Simulation summary

When the decomposition of surface-bound CH₃NHC to surface-bound CH₃NC and hydrogen adatom on Mo(110) is calculated with r2SCAN+rVV10//rev-vdW-DF2 (remark: the same calculation in rev-vdW-DF2 missed its lab check), the activation barrier relative to the adsorbed reactant is 1.04 eV. When Si–O bond cleavage in Si(OSiH₃)₂F-OSiH₃ (a cluster model of SiO₂) by HF in aqueous solution (3 further explicit waters, etchant at 1 mol/L, associative path) is calculated with LC-ωPBE-D3(BJ)/SMD//B3LYP-D4 (remark: this method missed its lab check), the free energy of the pre-reaction complex with respect to the isolated reactants at 25 °C is 30.9 kJ/mol, the Gibbs energy of activation for TS1 measured from the separated reactants (Si-F formation and H transfer, 25 °C) is 39.6 kJ/mol, the relative Gibbs energy of the intermediate adduct (25 °C, separated reactants taken as zero) is 33.7 kJ/mol, the free-energy change from the separated reactants to the second transition state (Si–O bond scission accompanied by hydrogen transfer) at 25 °C is 48.9 kJ/mol and the Gibbs free energy of the product complex relative to the separated reactants at 25 °C is 30.8 kJ/mol. We ran ωB97M-V//ωB97X-D3(BJ) on the gas-phase reaction NHF₂⁻ (weakly bound complex) → NF₂⁻ + H (remark: not checked against measurements) and found that its dissociation energy at 0 K is 3.82 eV. We ran r2SCAN+rVV10 on a (0001)-cut slab of B4 (wurtzite, P63mc) AlN with 5 cationic layers and vacuum on both sides (bare, faces named by its polarization as cut) (remark: not checked against measurements; the film left that phase as it relaxed, and what it became depends on the search; the k-mesh can miss a band edge) and found that its IP of the P+ surface is 5.48 eV, its ionization energy of the negative polar surface is 5.52 eV, its electron affinity of the positive polar surface is 1.18 eV, its electron affinity of the negative polar surface is 1.22 eV and its calculated energy gap (counting any surface states) is 4.30 eV. When a Ga atom (neighbours O at 1.82, 1.84 and 1.88 Å; H at 1.63 Å; nearest metal In at 2.89 Å; 1.63 Å from the defect) at interstitial H (charge -1; as H on metal; nearest metals Ga at 1.6 Å, In at 2.1 Å, Zn at 2.6 Å, Zn at 3.2 Å and Zn at 3.3 Å) in amorphous InGaZnO4 (cooled at 3 K/ps) is calculated with DFT (r2SCAN) (remark: such values missed their lab check; a learned potential made the glass; usually not the lowest form at this charge; includes a lasting rearrangement of the glass), the ⁷¹Ga NMR quadrupolar coupling parameter C_Q is 12.1 MHz and the quadrupole asymmetry parameter η is 0.82. We ran harmonic transition-state theory on rev-vdW-DF2 on the reaction Al(CH3)2Cl* → Al(CH3)2* + Cl* on Al-terminated θ-CuAl2(001) precovered with 6.8 CH3 per nm² (1.46 nm² cell) (remark: this method missed its lab check on clean surfaces' barriers; the surface itself rearranges; the layer rearranges into a higher form than its reference, and a lower one may exist; the saddle is mainly another motion than the bond's breaking) and found that its log10(k1/s⁻¹), forward step, T = 200 °C is 1.1, its log10(k1/s⁻¹), forward step, T = 300 °C is 2.8, its log10(k1/s⁻¹), forward step, T = 400 °C is 4.0, its log10 of the reverse rate constant in s⁻¹ at 300 °C, per site at unit coverages is 9.0 and its log₁₀ of the reaction probability per gas-surface collision at 300 °C, without blocking by the layer is -9.9. We ran ωB97M-V//ωB97X-D3(BJ) on gaseous SnOF2 (name: difluorooxotin) (remark: not checked against measurements; spin-contaminated) and found that its vertical detachment energy (VDE) of the anion is 4.09 eV. We ran HSE06 on r2SCAN geometries on a Zn atom (neighbours O at 1.93, 1.96, 1.96 and 2.00 Å; H at 1.71 Å; nearest metal Ga at 2.88 Å; 1.71 Å from the defect) at interstitial H (charge 0; as H on metal; nearest metals Zn at 1.7 Å, Ga at 1.9 Å, Ga at 2.6 Å, Zn at 2.8 Å and Ga at 3.4 Å) in amorphous Ga-Zn-O with Ga:Zn = 2:1 (remark: a learned potential made the glass; the structure isn't a minimum in HSE06; this form is never the stable one in HSE06) and found that its site-projected s spin magnetisation (PAW sphere) is -0.009 electrons, its p-electron spin moment of the atom within its PAW sphere is 0.003 electrons and its d-projected spin population within the atomic PAW sphere is 0.079 electrons. We ran transition-state theory on rev-vdW-DF2//r2SCAN+rVV10 on the reaction Ta(NMe2)5 → Ta(NMe2)4* + NMe2* (Ta(NMe2)5 = pentakis(dimethylamido)tantalum) at a full inhibitor layer of (dimethylamino)trimethylsilane (bound by SiMe3(NMe2) → SiC5H14N* + ½ H2; 2.0 per nm²), less one molecule per cell, on bare W(110) (1.48 nm² cell, gas at 10 Pa) (remark: not checked against measurements; a product has no bond to the surface, and might desorb; its electronic state is in doubt; the product can fall back, so it assumes a further step that takes 1 s; the top may be a constrained point on the way into the layer; with estimated vibrations) and found that its log10 of the net turnover frequency in s⁻¹ at 150 °C, neglecting competing reactions is -7.3, its log10 of the net turnover frequency in s⁻¹ at 250 °C, neglecting competing reactions is -9.4 and its log10 of the net turnover frequency in s⁻¹ at 350 °C, neglecting competing reactions is -10.8. We ran DFT (PBEsol) on the band of the Si-N stretch of NH2 bonded to Si (mixed with the motion of the slab's own bonds; one mode per cell) at the reacting site before the step Mo(CO)6 → Mo(CO)5* + CO on β-Si₃N₄(0001) with surface densities of 6.0 nm⁻² for NH₂ and 6.0 nm⁻² for NH (1.5 nm² cell) and found that its mean bond length ⟨r⟩ of the stretching bonds is 1.732 angstrom. We ran optB88-vdW//rev-vdW-DF2 on the dissociation of adsorbed CH₃N(C)CH₂CH₂NCH₂ into adsorbed CH₃N(C)CH₂CH₂NCH and H on the Al/Ni-terminated NiAl(110) surface (remark: the same calculation in rev-vdW-DF2 missed its lab check) and found that its activation barrier relative to the adsorbed reactant is 0.60 eV. We ran DFT (PBEsol) on decohesion between adjacent (10-10) planes in Co (cobalt metal) (P6₃/mmc, No. 194) (cut between atomic planes 1.42 Å apart) and found that its max. atomic magnetic moment (rigid opening displacement δ = 0.15 Å) is 1.66 μB, its max. atomic magnetic moment (rigid opening displacement δ = 0.3 Å) is 1.69 μB, its max. atomic magnetic moment (rigid opening displacement δ = 0.45 Å) is 1.72 μB, its max. atomic magnetic moment (rigid opening displacement δ = 0.52 Å) is 1.74 μB, its max. atomic magnetic moment (rigid opening displacement δ = 0.6 Å) is 1.75 μB and its max. atomic magnetic moment (rigid opening displacement δ = 0.8 Å) is 1.78 μB.